{"formula": "tantalum boride (TaB₂)", "sg": "P6/mmm", "case": "hydrogen trapped by the boron vacancy, 3 Ta and 4 B around the H atom, energy to form the vacancy counted, H₂ gas as the H source, removed B placed in a pure B reservoir", "xc": "r2SCAN+rVV10 on rescaled r2SCAN geometries", "remark": "not checked against measurements; the real crystal is probably full of vacancies, unlike this ideal one", "solution energy without ZPE correction [eV]": 0.47, "solution energy E_sol with r²SCAN ZPE [eV]": 0.55}
{"formula": "the gas-phase dissociative ionization e⁻ + Ir(EtCp)(CO)2 → Ir(EtCp)(CO)⁺ + CO + 2 e⁻", "xc": "r2SCAN-D4//ωB97X-D3(BJ)", "remark": "not checked against measurements", "minimum energy thermochemically required for the reaction at 0 K [eV]": 9.92}
{"formula": "slab model of the orthorhombic Pca21 ZrO₂ (100) surface (free-standing, 4 cation layers)", "case": "bulk P along [001], H₂O surface density of 2 per 26 Å² on each of the two faces", "xc": "one-shot HSE06 on r2SCAN+rVV10 orbitals and geometries", "remark": "not checked against measurements; sensitive to the arrangement of H; the k-mesh can miss a band edge", "χ (bulk CBM, two-surface average) [eV]": 1.42}
{"formula": "amorphous SiBCN with 8% H (modelled as Si28B24N54C8H10)", "case": "reaction B-C + H2 → B-H + H-C of one molecule with one B-C bond, at one 1.57 Å bond picked as typical, with the attacked B bonded to 2 N and 1 C, and the leaving C to 2 B and 2 Si at angles of 108°, 113° and 114° to the bond", "xc": "r2SCAN+rVV10", "remark": "the glass is a bond-switching model; this glass's gap and easiest reactions may be those of defects", "zero-point contribution to the precursor-state energy (referenced to the gas-phase molecule and pristine glass) [eV]": 0.17, "ΔZPE of reaction (vs. free molecule + bare glass) [eV]": 0.30}
{"formula": "Si₂N dangling-bond center near the Si(001)–Si₂N₂O interface after H addition", "case": "distance from interface 1 into the amorphous Si₂N₂O: 4.6 Å", "xc": "HSE06", "remark": "one site in one model; a lower structure may be missing; not checked against measurements", "binding energy (positive if bound) relative to interstitial H 4.5 Å into the amorphous Si2N2O (Fermi level at the VBM of Si) [eV]": 0.75, "binding energy (positive if bound) relative to interstitial H 4.5 Å into the amorphous Si2N2O (Fermi level at mid-gap of Si) [eV]": 0.75, "binding energy (positive if bound) relative to interstitial H 4.5 Å into the amorphous Si2N2O (Fermi level at the CBM of Si) [eV]": 0.75}
{"formula": "gas-phase dissociation GeMe(OMe) → GeMe + OCH3", "xc": "ωB97M-V//ωB97X-D3(BJ)", "remark": "not checked against measurements", "dissociation energy at 0 K [eV]": 3.81}
{"formula": "a bilayer of WSSe (S-W-Se from the bottom) on WSSe (Se-W-S from the bottom) with its upper layer shifted 5/6 of the cell's long diagonal from AbA AcA stacking", "case": "sites lettered from the bottom, anions in capitals, AbA BaB is at 1/3", "xc": "r2SCAN+rVV10", "remark": "not checked against measurements", "energy relative to AbA BaB stacking [meV per unit cell]": 46.98, "van der Waals gap (distance between facing atomic planes) [angstrom]": 3.454}
{"formula": "amorphous 2:1:1 indium-gallium-zinc oxide", "case": "In atom (bonded to 4 O at 1.99 to 2.09 Å), melt-quench model no. 5, without defects", "xc": "LAK on r2SCAN geometries", "remark": "such values missed their lab check, which had only other elements; a learned potential made the glass", "C_Q(¹¹⁵In) [MHz]": -203}